DFT results

GGA-PBE run on GeSiO4 (Cmmm) finished: electron effective mass = 0.31 m₀